Calculated properties

compound; symmetry; system; method; remark; result
WMo3S4Te4; No. 187; Br replacing S (Br_{S}) (next to 3 Mo), site fraction 1/16; r²SCAN; doubtful; "total spin moment per cell 0.247 μ_B; max. atomic spin moment m_s 0.084 μ_B"
ZnMoO4; P21/c; (010) surface, 10.2 Å film; PET-OMAD-S (machine-learned potential); -; E_surf 0.26 J m-2
CdSn2Te3; No. 139; (100) surface, 4.4 Å thick film; r²SCAN; -; conduction band minimum below the vacuum level 4.02 eV
Nb5GaSb2; No. 15; neutral Sb-on-Ga antisite (Sb_{Ga}), 32 atoms per supercell, pure elements as reference; PET-MAD-S 1.6 (machine-learned potential); -; formation energy 0.97 eV
TaZn8; I4/mmm; (100) surface, 12.3 Å film; HSE; -; density of states N(E) averaged over approximately E_F ± 0.2 eV 0.302 states/eV per atom
Fe2Ni5; No. 12; -; MACE-MPA-0 (machine-learned potential); -; atomic volume 11.2 Å³/atom
LaPdCuZn; No. 160; neutral Cu-on-Pd antisite (Cu_{Pd}), 32 atoms per supercell, pure elements as reference; PET-OMat-S (machine-learned potential); -; formation energy 1.06 eV
Ba4CuAgAu8Sb6; No. 121; -; MS-B86bl; -; computed band gap E_g 0.00 eV
BeZnSe2; No. 31; -; GGA-PBEsol; -; computed band gap E_g 2.32 eV
MoSi2-type Ti2Pd; I4/mmm; Ge substituting for Ti, 1 in 18; GGA-PBEsol; -; substitution energy -0.46 eV
TaRu5; P-62m; (10-10) surface, 8.2 Å film; r²SCAN; -; "average distance from each atom to its closest neighbor 2.586 angstrom; extent of the slab's atomic coordinates along the surface normal 6.725 angstrom; shortest interatomic distance 2.515 angstrom"
Co2Pt7; No. 69; -; SOGGA; doubtful: it includes the strain energy of another functional's geometry; formation enthalpy -0.05 eV/atom